First-principles data

When B2 CoHf is calculated with r²SCAN (remark: not the ground state), the near-Fermi-level density of states (DOS, window half-width ≈ 0.2 eV) is 0.385 states/eV per atom, the Fermi-surface average of vF is 5.727 10⁵ m/s, the spin polarization near EF is 63.71 % and the largest local spin magnetic moment μ_spin is 1.425 μ_B.
We ran TM on hexagonal MnNbAl (space group P6₃/mmc, no. 194) (remark: doubtful) and found that its near-Fermi-level density of states (DOS, window half-width ≈ 0.2 eV) is 0.709 states/eV per atom.
When MnCo4Ga3 (space group R-3m) is calculated with r2SCAN+rVV10, the near-Fermi-level density of states (DOS, window half-width ≈ 0.2 eV) is 0.532 states/eV per atom, the spin polarization near EF is 27.68 % and the largest local spin magnetic moment μ_spin is 3.335 μ_B.
We ran HSEsol on rhombohedral SrPdCuZn (space group R3m, no. 160) and found that its near-Fermi-level density of states (DOS, window half-width ≈ 0.2 eV) is 0.358 states/eV per atom and its Fermi-surface average of vF is 8.074 10⁵ m/s.
When rhombohedral GaAsTe₂ (space group R-3m, no. 166) is calculated with AM05, the near-Fermi-level density of states (DOS, window half-width ≈ 0.2 eV) is 0.201 states/eV per atom and the Fermi-surface average of vF is 5.578 10⁵ m/s.
We ran HSE on MnP-type NiSi (+1.5% uniaxial strain along [010]) and found that its near-Fermi-level density of states (DOS, window half-width ≈ 0.2 eV) is 0.176 states/eV per atom, its strain energy is 1.320 meV per atom and its stress along the uniaxial loading direction (positive for tension) is 2.116 GPa.
When hexagonal BaIr (space group P6₃/mmc, no. 194) is calculated with r²SCAN, the near-Fermi-level density of states (DOS, window half-width ≈ 0.2 eV) is 0.426 states/eV per atom, the Fermi-surface average of vF is 6.934 10⁵ m/s, the directionally averaged bare plasma frequency is 5.010 eV, the free-carrier plasma energy in the ab plane is 1.727 eV, the Drude plasma energy ħω_p along the c axis is 8.327 eV and the ⟨ρλ⟩ (orientational average) is 18.96 10⁻¹⁶ Ω m².
When Fe3PtMn2 (space group Cmmm) (on the lattice of Fe3PtPd2) is calculated with optB88-vdW, the near-Fermi-level density of states (DOS, window half-width ≈ 0.2 eV) is 1.429 states/eV per atom, the spin polarization near EF is -10.64 % and the largest local spin magnetic moment μ_spin is 3.035 μ_B.
When orthorhombic Ru₃PtAl₄ (space group Pmmm, no. 47) is calculated with r2SCAN+rVV10, the near-Fermi-level density of states (DOS, window half-width ≈ 0.2 eV) is 0.500 states/eV per atom.
We ran AM05 on cubic MnGa (space group P2₁3, no. 198) and found that its near-Fermi-level density of states (DOS, window half-width ≈ 0.2 eV) is 0.912 states/eV per atom, its spin polarization near EF is -26.07 % and its largest local spin magnetic moment μ_spin is 2.123 μ_B.
When cubic V₆PtAl (space group Pm-3, no. 200) is calculated with r2SCAN+SOC, the near-Fermi-level density of states (DOS, window half-width ≈ 0.2 eV) is 1.115 states/eV per atom.
When trigonal NbMoSi₂ (space group P3m1, no. 156) is calculated with HSE12s, the near-Fermi-level density of states (DOS, window half-width ≈ 0.2 eV) is 0.375 states/eV per atom.
When tetragonal WFe₂Ni (space group P4/mmm, no. 123) is calculated with SCAN, the near-Fermi-level density of states (DOS, window half-width ≈ 0.2 eV) is 0.483 states/eV per atom, the Fermi-surface average of vF is 3.874 10⁵ m/s, the spin polarization near EF is -50.28 % and the largest local spin magnetic moment μ_spin is 1.683 μ_B.
When hexagonal Ti₆BSi₂ (space group P-62m, no. 189) is calculated with DFT-LDA, the near-Fermi-level density of states (DOS, window half-width ≈ 0.2 eV) is 0.764 states/eV per atom.
We ran GGA-PBEsol on cubic IrNiCuAl (space group F-43m, no. 216) and found that its near-Fermi-level density of states (DOS, window half-width ≈ 0.2 eV) is 0.473 states/eV per atom, its Fermi-surface average of vF is 4.300 10⁵ m/s, its GH is 67.98 GPa, its isotropic Young's modulus in the Voigt–Reuss–Hill (VRH) scheme is 184.7 GPa, its elastic constant C11 is 251.0 GPa and its elastic constant C12 is 200.8 GPa.
We ran PBEsol+D3 on tetragonal LuP₂O₄Cl (space group P4/mmm, no. 123) and found that its near-Fermi-level density of states (DOS, window half-width ≈ 0.2 eV) is 0.056 states/eV per atom.
We ran GGA-PBEsol on Ni4N (space group Pm-3m) (+2.4% biaxial strain in the (001) plane, other dimensions held) and found that its near-Fermi-level density of states (DOS, window half-width ≈ 0.2 eV) is 1.705 states/eV per atom, its spin polarization near EF is -51.87 %, its largest local spin magnetic moment μ_spin is 0.690 μ_B, its strain energy is 18.61 meV per atom and its mean in-plane stress (negative in compression) is 11.51 GPa.
When tetragonal InGa₄Bi₅ (space group I-4m2, no. 119) is calculated with HSE, the near-Fermi-level density of states (DOS, window half-width ≈ 0.2 eV) is 0.035 states/eV per atom.
When hexagonal W₂N (space group P6₃/mmc, no. 194) is calculated with HSEsol, the near-Fermi-level density of states (DOS, window half-width ≈ 0.2 eV) is 0.382 states/eV per atom.
We ran optB88-vdW on tetragonal CaLaRu₂Sn₂ (space group P4mm, no. 99) and found that its near-Fermi-level density of states (DOS, window half-width ≈ 0.2 eV) is 0.643 states/eV per atom.
We ran r2SCAN+SOC on rhombohedral Nb₃Mo₃PtAl (space group R3, no. 146) (remark: doubtful: the average over energy may be far from the value at the Fermi level itself, and can even change the other way) and found that its near-Fermi-level density of states (DOS, window half-width ≈ 0.2 eV) is 1.118 states/eV per atom.
We ran GGA-PBEsol on B11 TiAu (space group P4/nmm) and found that its near-Fermi-level density of states (DOS, window half-width ≈ 0.2 eV) is 0.517 states/eV per atom, its Fermi-surface average of vF is 4.131 10⁵ m/s, its GH is 71.74 GPa, its isotropic Young's modulus in the Voigt–Reuss–Hill (VRH) scheme is 187.6 GPa, its νH is 0.307 and its polycrystalline longitudinal elastic wave velocity vl is 4.559 km/s.
We ran WC on NiAs-type AlAs (space group P6₃/mmc, no. 194) and found that its near-Fermi-level density of states (DOS, window half-width ≈ 0.2 eV) is 0.190 states/eV per atom and its Fermi-surface average of vF is 6.991 10⁵ m/s.
When B2 TiCo (space group Pm-3m) (+2% biaxial strain in the (110) plane) is calculated with r²SCAN, the near-Fermi-level density of states (DOS, window half-width ≈ 0.2 eV) is 0.593 states/eV per atom, the Fermi-surface average of vF is 4.121 10⁵ m/s, the spin polarization near EF is 65.57 %, the largest local spin magnetic moment μ_spin is 1.428 μ_B, the strain energy is 9.881 meV per atom and the mean in-plane stress (negative in compression) is 5.645 GPa.
When monoclinic VMoGe₄ (space group C2/m, no. 12) is calculated with HSE, the near-Fermi-level density of states (DOS, window half-width ≈ 0.2 eV) is 0.310 states/eV per atom.
We ran GGA-PBEsol on hexagonal SrZrSe₂ (space group P6₃/mmc, no. 194) and found that its near-Fermi-level density of states (DOS, window half-width ≈ 0.2 eV) is 0.386 states/eV per atom.
When tetragonal ScRhAu₂ (space group I4/mmm, no. 139) is calculated with WC, the near-Fermi-level density of states (DOS, window half-width ≈ 0.2 eV) is 0.388 states/eV per atom and the Fermi-surface average of vF is 3.668 10⁵ m/s.
We ran OFR2 on hexagonal LuAuSi (space group P6₃mc, no. 186) (on the lattice of LaAuSi) and found that its near-Fermi-level density of states (DOS, window half-width ≈ 0.2 eV) is 0.431 states/eV per atom.
When trigonal AgCu₃In₂ (space group P3m1, no. 156) is calculated with r2SCAN-L, the near-Fermi-level density of states (DOS, window half-width ≈ 0.2 eV) is 0.340 states/eV per atom.
When trigonal V₂SSe₂Te (space group P3m1, no. 156) is calculated with rVV10, the near-Fermi-level density of states (DOS, window half-width ≈ 0.2 eV) is 0.751 states/eV per atom, the spin polarization near EF is 44.13 %, the GH is 16.77 GPa, the isotropic Young's modulus in the Voigt–Reuss–Hill (VRH) scheme is 42.37 GPa, the elastic constant C11 is 67.19 GPa and the elastic constant C12 is 9.81 GPa.
We ran BEEF-vdW on cubic BaFeO₃ (space group Pm-3m, no. 221) (-2.25% biaxial strain in the (001) plane, other dimensions held) and found that its near-Fermi-level density of states (DOS, window half-width ≈ 0.2 eV) is 0.239 states/eV per atom, its spin polarization near EF is -20.79 %, its largest local spin magnetic moment μ_spin is 2.872 μ_B, its strain energy is 13.47 meV per atom and its mean in-plane stress (negative in compression) is -8.015 GPa.
We ran r2SCAN+D3(BJ) on MgAg5 (space group P-62m) and found that its near-Fermi-level density of states (DOS, window half-width ≈ 0.2 eV) is 0.267 states/eV per atom.